In experiments on Mg2Pb (Fm-3m), the shear modulus is 28.4 GPa (Voigt average from measured stiffnesses), the Young's modulus is 68.2 GPa, the C11 is 71.7 GPa, the C12 is 22.1 GPa, the C44 is 30.9 GPa and the Poisson's ratio is 0.21.
Task: estimate the SevenNet-0 (machine-learned potential) result for Mg2Pb in Fm-3m.
Answer: GH 13.61 GPa, polycrystalline Young's modulus (Hill) 35.81 GPa, elastic constant C11 46.72 GPa, elastic constant C12 25.21 GPa, elastic constant C44 15.93 GPa and Poisson's ratio (Voigt–Reuss–Hill average) 0.316

Task: estimate the MACE-MPA-0 (machine-learned potential) result for Nb2Se5 in I4/mmm.
Answer: GH 8.25 GPa, polycrystalline Young's modulus (Hill) 22.84 GPa, elastic constant C11 53.56 GPa, elastic constant C12 49.22 GPa, elastic constant C13 22.40 GPa and elastic constant C33 32.15 GPa

Task: estimate the SevenNet-0 (machine-learned potential) result for Mg2SnSiAs4 in I-4.
Answer: GH 14.70 GPa, polycrystalline Young's modulus (Hill) 39.87 GPa, elastic constant C11 62.96 GPa, elastic constant C12 40.86 GPa, elastic constant C13 38.28 GPa and elastic constant C33 56.70 GPa

Q: What does LDA give for Ca2PCl in P3m1?
A: The GH is 9.41 GPa, the polycrystalline Young's modulus (Hill) is 26.29 GPa, the elastic constant C11 is 71.96 GPa, the elastic constant C12 is 24.33 GPa and the elastic constant C13 is 27.53 GPa.